First-principles data

[r2SCAN] Sc4IrAu (P4/mmm) (remark: doubtful: a missing or small moment may come from starting with too little spin, or none): total magnetic moment per atom = 0.0 μB/atom
[PBEsol+SOC] Ru2NiPtO8 (Immm): total magnetic moment per atom = 0.1 μB/atom
[HSE06] MoVSe2Te2 (P3m1): total magnetic moment per atom = 0.2 μB/atom
[OFR2] CoAu (P4/nmm): total magnetic moment per atom = 0.9 μB/atom
[HSE06] Sm2ZnAl (Cmmm): total magnetic moment per atom = 2.9 μB/atom
[r2SCAN] YCrF6 (Fm-3m): total magnetic moment per atom = 0.4 μB/atom
[optPBE-vdW] VSnTaS6 (P3m1): total magnetic moment per atom = 0.1 μB/atom
[PBEsol+SOC] DyIrSi3 (I4mm), +1% uniaxial strain along [100]: total magnetic moment per atom = 0.9 μB/atom